DFT results

Crystal	Symmetry	Theory	Result
La₂Ni₅Ga₄	Fmmm	r2SCAN	average Bader volume per La atom 21.8 Å3; average Bader volume per Ni atom 15.6 Å3; average Bader volume per Ga atom 15.8 Å3
Ag2Se	P212121	r2SCAN	average Bader volume per Ag atom 18.6 Å3; average Bader volume per Se atom 23.2 Å3
C26H6F4N4S4	P-1	r2SCAN+rVV10	average Bader volume per C atom 9.4 Å3; average Bader volume per H atom 6.5 Å3; average Bader volume per N atom 22.1 Å3; average Bader volume per S atom 24.8 Å3; average Bader volume per F atom 14.4 Å3
Ti₄InC	Cmcm	r2SCAN	average Bader volume per Ti atom 13.0 Å3; average Bader volume per In atom 28.4 Å3; average Bader volume per C atom 14.3 Å3
TaCu₄Au	F4̄3m	r2SCAN	average Bader volume per Ta atom 14.1 Å3; average Bader volume per Cu atom 11.3 Å3; average Bader volume per Au atom 19.1 Å3
HoMoO₄Br	P1̄	r2SCAN	average Bader volume per Ho atom 13.6 Å3; average Bader volume per Mo atom 10.6 Å3; average Bader volume per O atom 15.7 Å3; average Bader volume per Br atom 35.0 Å3
BaC₂O₄	P1̄	r2SCAN	average Bader volume per Ba atom 23.9 Å3; average Bader volume per C atom 5.0 Å3; average Bader volume per O atom 15.4 Å3
Ti₆CoZn₅	Immm	r2SCAN	average Bader volume per Ti atom 11.7 Å3; average Bader volume per Co atom 18.4 Å3; average Bader volume per Zn atom 18.3 Å3
C₁₆H₁₄F₂O₃S	P1	r2SCAN+rVV10	average Bader volume per C atom 9.9 Å3; average Bader volume per H atom 6.3 Å3; average Bader volume per O atom 15.3 Å3; average Bader volume per S atom 14.2 Å3; average Bader volume per F atom 15.4 Å3
CoSn₂F₆·6H₂O	P1̄	r2SCAN+U+rVV10	average Bader volume per Co atom 9.3 Å3; average Bader volume per Sn atom 25.7 Å3; average Bader volume per O atom 18.0 Å3; average Bader volume per H atom 1.6 Å3; average Bader volume per F atom 16.1 Å3
Sr10Mg2Fe3Mo5O30	P-1	r2SCAN+U	average Bader volume per Sr atom 15.7 Å3; average Bader volume per Mg atom 4.5 Å3; average Bader volume per Fe atom 7.4 Å3; average Bader volume per Mo atom 8.7 Å3; average Bader volume per O atom 12.8 Å3
GdZn2	Imma	r2SCAN	average Bader volume per Gd atom 19.3 Å3; average Bader volume per Zn atom 20.5 Å3